CoFe in Pm-3m
functional: DFT (PBEsol)
net magnetization: 2.21 Bohr magnetons per atom
observed: saturation moment per atom 2.42 μB (ordered alloy)

NiPt in R-3m
functional: AM05
net magnetization: 0.50 Bohr magnetons per atom
observed: NiPt (disordered, Fm-3m): saturation moment per atom 0.25 μB (disordered, vibrating sample magnetometer)